OH-terminated amorphous SiO₂ (4.1 OH nm⁻²), inhibitor layer of bis(dimethylamino)dimethylsilane (bound by SiMe2(NMe2)2 + H* → SiC4H12N* + C2H7N), in-plane cell area 1.45 nm² by rev-vdW-DF2//r2SCAN+rVV10 (remark: r2SCAN+rVV10 missed its lab check on layers' densities and losses; one patch of a glass that a learned potential made; the slab has a lower form) → saturation coverage (until sites run out or further molecules gain over 0.7 eV less than the first) 2.1 molecules per nm²
OH-terminated amorphous HfO₂ (6.7 OH nm⁻²), inhibitor layer of benzaldehyde (bound by benzaldehyde → benzaldehyde*), in-plane cell area 1.19 nm² by rev-vdW-DF2//r2SCAN+rVV10 (remark: r2SCAN+rVV10 missed its lab check on layers' densities and losses; one more molecule would fit; one patch of a glass that a learned potential made; this layer may not form) → saturation coverage (until sites run out or further molecules gain over 0.5 eV less than the first) 1.7 molecules per nm²
bare W(110) surface, inhibitor layer of methanesulfonic acid (bound by MeSO3H → CH3SO3* + ½ H2), in-plane cell area 1.48 nm² by RPBE//r2SCAN+rVV10 (remark: r2SCAN+rVV10 missed its lab check on layers' densities and losses) → saturation coverage (until sites run out or further molecules gain over 2.0 eV less than the first) 5.4 molecules per nm²
bare Ru(0001), inhibitor layer of butylsilane (bound by SiH3(nBu) → SiC4H10* + H2), 1.57 nm² cell by optB88-vdW//r2SCAN+rVV10 (remark: r2SCAN+rVV10 missed its lab check on layers' densities and losses; some protons have moved) → saturation coverage (until sites run out or further molecules gain over 2.0 eV less than the first) 6.3 molecules per nm²
NH₂/NH-terminated amorphous Si₃N₄ (4.3 NH₂/nm², 4.3 NH/nm²), inhibitor layer of butanoic acid (bound by nPrCOOH + NH2* → C4H7O2* + NH3), in-plane cell area 1.16 nm² by optB88-vdW//r2SCAN+rVV10 (remark: r2SCAN+rVV10 missed its lab check on layers' densities and losses; one patch of a glass that a learned potential made; the slab has a lower form) → saturation coverage (until sites run out or further molecules gain over 0.6 eV less than the first) 4.3 molecules per nm²
bare Cu(111) surface, inhibitor layer of (diethylamino)trimethylsilane (bound by SiMe3(NEt2) → SiC7H18N* + ½ H2), in-plane cell area 1.48 nm² by optB88-vdW//r2SCAN+rVV10 (remark: r2SCAN+rVV10 missed its lab check on layers' densities and losses; the full layer is unfavourable at 200 °C and 100 Pa; this layer may not form) → saturation coverage (until sites run out or further molecules gain over 0.5 eV less than the first) 2.0 molecules per nm²
amorphous Al2O3 with 7.2 OH per nm², inhibitor layer of aniline (bound by aniline + OH* → C6H6N* + H2O), 1.11 nm² cell by ωB97M-V//r2SCAN+rVV10 (remark: r2SCAN+rVV10 missed its lab check on layers' densities and losses; one patch of a glass that a learned potential made; the full layer is unfavourable at 200 °C and 100 Pa; the slab has a lower form) → saturation coverage (until sites run out or further molecules gain over 0.6 eV less than the first) 4.5 molecules per nm²